Simulation summary

formula & system & functional & remark & isotropic hyperfine coupling constant of ¹⁷⁷Hf [MHz] & axial part (A∥ − A$_{iso}$)/2 of the ¹⁷⁷Hf hyperfine tensor [MHz] \\
\hline
monoclinic HfO$_2$ & calcium-sulfur pair (CaHf–SO), charge +1, spin 1/2, on the O site with 3 Hf at a mean 2.08 Å, about C1 symmetry, nucleus: Hf with 6 O at 2.02 to 2.20 Å and 1 S at 2.50 Å, 2.5 Å from the atom with the most spin & DD-PBE0 on HSE06 geometries & this charge is never the stable one; the isotropic part lacks core polarization & -10.1 & 0.73 \\